First-principles data

Crystal  System  Method  Remark  Result
low-cristobalite SiO2(101) with 4.9 single silanol groups per square nanometre  reaction O-Hf(C5H5)(NMe2)2* + HCOOH → O-Hf(C5H5)(NMe2)(O2CH)* + HNMe2 (co-reactant's ligand exchange; following O-H* + HfCp(NMe2)3 → O-Hf(C5H5)(NMe2)2* + HNMe2; the grafted Hf is bonded to one O of the surface), 1.63 nm² cell  r²SCAN+rVV10  -  zero-point vibrational contribution to the activation energy out of the adsorbed precursor state -0.03 eV; change in the transition-state energy on including ZPE, versus separated reactants 0.01 eV; zero-point vibrational contribution to ΔE_ads in the pre-reaction state 0.03 eV; difference in zero-point energy between the separated products and the separated reactants (products minus reactants) 0.00 eV
a Si dangling bond (backed by three O) near the interface of SiO2 on Si0.5Ge0.5(001) strained to Si  3.6 Å into the amorphous SiO2 from interface 2, total charge 0, reaction: Si• + H2 → Si-H + H  LC-ωPBE  one path at one site in one model; the same calculation in HSE06 missed its lab check  barrier for the forward reaction 0.52 eV; reverse barrier 0.27 eV; reaction energy, ΔE 0.25 eV